DFT results

formula; space group; case; functional; remark; result
Mo2C; Pbcn; S bound to the Mo vacancy, V_Mo-trapped S, 4 Mo/2 C coordination, host C relaxed away from lattice sites, V_Mo formation counted, S delivered by H2S with H2 evolved, pure Mo reference; r²SCAN; not checked against measurements; "solution energy (without zero-point energy) 2.85 eV; solution energy (with zero-point energy) 2.76 eV"
AlNi; Pm-3m; substitutional Ca on the Al site, Δμi ≤ 0 and vacancy E_f ≥ 0 as the only bounds on the rich limits, no limits from other compounds; optB86b-vdW on r²SCAN geometries; not checked against measurements; "solution energy (Ni-rich, Ca from bulk Ca) 1.11 eV; solution energy (Al-rich, Ca from bulk Ca) 2.17 eV"
W2C; P-31m; Au on C's site, the lowest of the inequivalent sites; optB86b-vdW on r²SCAN geometries; not checked against measurements; solution energy (against bulk Au and diamond) 5.82 eV
TiRu; Pm-3m; substitutional In on the Ru site, Δμi ≤ 0 and vacancy E_f ≥ 0 as the only bounds on the rich limits, no limits from other compounds; PBEsol on r²SCAN geometries; not checked against measurements; "solution energy (Ru-rich, In from bulk In) 2.12 eV; solution energy (Ti-rich, In from bulk In) 0.61 eV"